DFT results

## amorphous In-Ga-O with In:Ga = 2:1, In atom (bonded to 6 O at 2.12 to 2.40 Å), defect-free, quenched sample 8
r2SCAN with semicore states results
remark: such values missed their lab check, which had only other elements; a learned potential made the glass
quadrupole coupling constant C_Q of ¹¹⁵In: 164 MHz

## amorphous InGaZnO4 of low density (5.24 g/cm³), In atom (bonded to 4 O and 1 H; to 5 O without the defect; 2.09 Å from the defect) at an O vacancy with one H 3.7 Å away (charge -1; as H on metal; the missing O was bonded to 1 In and 2 Zn; the metals nearest to the vacant site are In at 1.7 Å, Zn at 1.8 Å, Zn at 1.9 Å, Zn at 2.5 Å and Zn at 3.2 Å)
r2SCAN meta-GGA results
remark: such values missed their lab check, which had only other elements; a learned potential made the glass; metals trap two of the electrons, and in HSE06 such forms are almost never as stable as charge +1
quadrupole coupling constant C_Q of ¹¹⁵In: -226 MHz
quadrupolar asymmetry: 0.02